Calculated properties

- bare Si(100), with buckled dimers (p(2×2)), surface Si atom (bonded to 3 Si, and to Cl of the adsorbate; 0.3 Å below the adsorbate-free surface's top heavy atom) beside reacted SiHCl3 (split into Cl2HSi (on Si) and Cl (on Si)), coverage 0.85 per nm²: r²SCAN+rVV10 (remark: other products may be lower) shortest bond length Si-Si 2.36 Å, longest bond length Si-Si 2.41 Å, bond length Si-Cl (to the adsorbate) 2.08 Å